First-principles data

- TiS3 (space group P21/m), sheet, 2 layers: optB88-vdW electron affinity 5.34 eV
- MnMgO₃ ilmenite, point defect Liᵢ[0], calculated in a cell of 40 atoms: PBEsol (remark: doubtful) net spin magnetization integrated over the cell 0.005 μ_B, maximum local spin moment 2.645 μ_B
- tetragonal Mo₃B₂ (space group #127): PBE ΔHf -0.38 eV/atom
- orthorhombic ordered Hf₀.₂Ti₀.₈N(001) surface (space group #71), film thickness 22.9 Å: PBEsol (remark: doubtful: it includes the strain energy of another functional's geometry) surface formation energy 2.90 J m⁻²
- monoclinic PtIrTi₂Si₄ (space group #6), point defect Zr_Ti (site 2 of 2), 1 in every 8 substituted: PBEsol unit-cell parameter a 4.671 Å, cell parameter along the b axis 3.819 Å, unit-cell edge length c 6.438 Å, average distance from the dopant site to its 7 nearest neighbors 2.647 Å, relative variation of the volume per atom 1.224 %
- beta-Sn₃N₄ (space group #176): PBE mean atomic volume 17.2 A^3/atom
- In2GaAlO6 (space group P-6m2), neutral In vacancy, 30-atom cell: PBE average outward breathing displacement of the defect's nearest neighbours 0.247 Å, maximum displacement of a host atom from its unrelaxed position 0.262 Å
- rhombohedral AlBN₂(11-20) surface (space group #160), film thickness 14.2 Å: PET-MAD-S 1.6 (machine-learned potential) (remark: doubtful: the cells may differ in a second way, such as a distortion that only some of them made, so their differences needn't come from the stated change) surface formation energy 0.70 J m⁻²